When the (100) surface of calcium carbide (CaC2) in P4_2/mnm is calculated with r2SCAN, the specific surface energy is 0.2 J m⁻².

We ran PBEsol on the (012) surface of lithium iron molybdenum nitride (LiFe2Mo3N6) in Cmcm and found that its specific surface energy is 2.1 J m⁻².

We ran r2SCAN on the (112) surface of Li3Be2(PO4)F4 in I-4 and found that its specific surface energy is 0.6 J m⁻².

We ran r2SCAN+rVV10 on the (107) surface of Mo-Cr-Mn compound MoCr2Mn2 in I4/mmm and found that its specific surface energy is 2.6 J m⁻².

We ran r2SCAN on the (20-21) surface of Ta2OsC in P63/mmc and found that its specific surface energy is 2.5 J m⁻².

When the VCrMn4Co6B6(120) surface in Amm2 is calculated with r2SCAN, the specific surface energy is 2.9 J m⁻².

When the (010) surface of beryllium zinc phosphide (Be3Zn3P4) in Pm is calculated with r2SCAN, the specific surface energy is 0.7 J m⁻².

We ran PBEsol on the Sc2V5Fe4Ni2Sb7(001) surface in I-4m2 and found that its specific surface energy is 0.8 J m⁻².

When the (031) surface of yttrium zirconium oxide (Y2Zr2O7) in Amm2 is calculated with r2SCAN, the specific surface energy is 0.9 J m⁻².

We ran r2SCAN+rVV10 on the Cs2NaMo3O9F3(2-1-13) surface in R3 (remark: perhaps lowered by a distortion) and found that its specific surface energy is 0.5 J m⁻².

We ran r2SCAN on the (310) surface of Mn5PdPt4 in P4/m and found that its specific surface energy is 2.0 J m⁻².

When the (11-20) surface of sodium magnesium scandium telluride (NaMgScTe3) in R3m is calculated with r2SCAN, the specific surface energy is 0.5 J m⁻².

We ran r2SCAN on the LaBiOSeS(001) surface in P4/nmm and found that its specific surface energy is 0.1 J m⁻².

We ran r2SCAN on the (10-1) surface of bismuth vanadium technetium oxide (BiVTcO6) in P1 and found that its specific surface energy is 0.6 J m⁻².

When the NaBa2BrO6(210) surface in Fm-3m is calculated with r2SCAN, the specific surface energy is 0.9 J m⁻².

We ran r2SCAN on the (0001) surface of BaSb2O6 in P-31m and found that its specific surface energy is 0.8 J m⁻².

When the (010) surface of lutetium copper oxide (Lu5Cu3O12) in Pc is calculated with r2SCAN+U, the specific surface energy is 1.8 J m⁻².

When the (011) surface of Mn-Fe compound Mn2Fe5 in P-1 is calculated with r2SCAN, the specific surface energy is 2.2 J m⁻².

When the (011) surface of strontium oxide (SrO2) in P1 is calculated with r2SCAN (remark: perhaps lowered by a distortion), the specific surface energy is 0.6 J m⁻².

We ran r2SCAN on the (310) surface of LuRu in Pm-3m and found that its specific surface energy is 2.0 J m⁻².

When the (010) surface of MgAlNbWN4 in Pbcm is calculated with r2SCAN, the specific surface energy is 2.6 J m⁻².

We ran r2SCAN on the (10-11) surface of vanadium chromium gallium nitride (V3CrGa2N2) in P3m1 and found that its specific surface energy is 1.8 J m⁻².

When the (001) surface of C8HS in P1 is calculated with r2SCAN+rVV10, the specific surface energy is 0.1 J m⁻².

When the Hf4VC3S2(0001) surface in P-3m1 is calculated with PBEsol, the specific surface energy is 1.4 J m⁻².